Simulation summary

## SiO₂(amorphous)/HfO₂(largely crystalline) with a layer of 50% Sc–50% Tc mixed oxide
r²SCAN results
remark: a learned potential made the glass; the threshold shift missed its lab check
energy per cation relative to the crystalline oxide: 0.051 eV